## Y2BiSb [R-3m]
r2SCAN results
density: 6.87 g/cm^3
decomposition energy (negative if stable): 1 meV per atom
cohesive energy Ec: 4.53 eV per atom
electronic density of states at the Fermi level N(EF): 0.11 per eV per atom

## La6Si3Te14 [P3]
r²SCAN+rVV10 results
atomic volume: 32.5 Å3/atom

## TmCuSn [P63mc]
PBE results
atomic volume: 21.1 Å3/atom

## VRe2B [Cmcm]
r2SCAN results
atomic volume: 12.0 Å3/atom

## Pb4CuO4Br [C2/m]
r²SCAN+rVV10 results
atomic volume: 21.0 Å3/atom

## KCu6As3 [Cm]
r2SCAN results
density: 5.70 g/cm^3
cohesive energy Ec: 3.43 eV per atom
electronic density of states at the Fermi level N(EF): 0.29 per eV per atom

## Rb2CuP3S9 [P1]
HSEsol results
net magnetization: 0.00 μB per atom

## Li4BaMgTe4 [I-4m2]
r2SCAN results
atomic volume: 28.1 Å3/atom

## Cu2SnBr6 [Cm]
r²SCAN+rVV10 results
E_f: -0.55 eV per atom

## MnNbBr6 [P312], u: 4.5, double counting: following, kelvin: 600
PBEsol+DMFT at 600 K with U = 4.5 eV, paramagnetic results
DMFT gap in the paramagnetic phase: 0.0 eV
largest long-time local moment (z component, paramagnetic DMFT): 4.8 Bohr magnetons
largest instantaneous local magnetic moment along one axis from DMFT: 4.81 Bohr magnetons

## LiNi4ZnGe2 [P4/mmm]
r2SCAN results
atomic volume: 11.5 Å3/atom

## SrRhAl4Si2 [P4/mmm], without spin polarization
r2SCAN results
E_f: -0.58 eV per atom